DFT results

Sc-Ag-Sn compound ScAgSn [P63mc, hexagonal], (10-10)-oriented surface, 15.8 Å thick film by HSE (remark: doubtful: it includes the strain energy of another functional's geometry) -> γ_surf 1.3 J/m²
Sc5SbTe5 [P-1, triclinic], neutral Te vacancy (V_Te) (site 2 of 3), 33-atom supercell, elemental reference states by PET-OMat-S (machine-learned potential) -> energy of formation 3.3 eV
MgCd5Te6 (magnesium cadmium telluride) [P-4m2, tetragonal], Cl replacing Te (Cl_Te) (site 1 of 3), 1/12 substitution by r2SCAN+D4 -> substitution energy E_sub 0.5 eV
CoRuNi4Cu6 [Cm] by PET-OMat-S (machine-learned potential) -> formation energy per atom 0.1 eV atom⁻¹
Ta-Ir-Co compound TaIr2Co [Ama2, orthorhombic] by MACE-MPA-0 (machine-learned potential) -> V/N 14 Å³/atom
Hf-W-Cr compound Hf2WCr3 [R-3m, rhombohedral], Zr replacing Hf (Zr_Hf), 25% Zr doping by M06-SX -> density of electronic states g(E) within roughly 0.4 eV on either side of the Fermi level 0.365 states/eV per atom
La-Ag-Cu-Sn compound La2Ag3CuSn4 [P-4m2, tetragonal], neutral Sn vacancy (V_Sn) (site 3 of 3), 30-atom simulation cell by mBEEF -> density of electronic states g(E) within roughly 0.4 eV on either side of the Fermi level 0.416 states/eV per atom
Sc-Zr-Pd compound ScZr3Pd12 [P4/mmm, tetragonal], neutral antisite Zr on the Pd sublattice (Zr_Pd) (site 1 of 5), 32-atom simulation cell by r²SCAN -> mean radial displacement of the defect's first coordination shell (positive outward) 0.018 angstrom, max. displacement of host atoms 0.059 angstrom
YHfP2 (yttrium hafnium phosphide) [R-3m, rhombohedral] by GGA-PBEsol -> C13 86.29 GPa, C33 191.6 GPa, C44 105.6 GPa, Poisson's ratio (Hill) 0.239, vL (polycrystal) 5.623 km/s, vt (polycrystal) 3.292 km/s
η2-AlCu [C2/m] by r2SCAN+SOC (remark: doubtful) -> density of electronic states g(E) within roughly 0.4 eV on either side of the Fermi level 0.184 states/eV per atom
ordered Sn0.5Ge0.5 [Cm, monoclinic], Si replacing Ge (Si_Ge) (site 4 of 4), 1/16 substitution by HSE -> density of electronic states g(E) within roughly 0.4 eV on either side of the Fermi level 0.067 states/eV per atom
Ir-Co compound IrCo [I41/amd, tetragonal], (001)-oriented surface, 7.4 Å thick film by r²SCAN -> density of electronic states g(E) within roughly 0.2 eV on either side of the Fermi level 0.986 states/eV per atom, spin polarization near the Fermi level -10.19 %, largest local spin magnetic moment μ_spin 2.024 Bohr magnetons
V-Pd compound V4Pd [Fmmm, orthorhombic], (100)-oriented surface, 10.7 Å thick film by GGA-PBEsol -> γ_surf 2.6 J/m²
perovskite InCrO3(100) surface, 10.7 Å thick film by vdW-DF2 (remark: not the ground state) -> largest local spin magnetic moment μ_spin 2.752 Bohr magnetons
Ti2W2AlC3 (titanium tungsten aluminum carbide) [P-6m2, hexagonal] by HSE -> density of electronic states g(E) within roughly 0.4 eV on either side of the Fermi level 0.387 states/eV per atom
W-Pt compound WPt2 [Immm, orthorhombic], Bi replacing W (Bi_W), 1/9 substitution by r²SCAN -> substitution energy E_sub 2.5 eV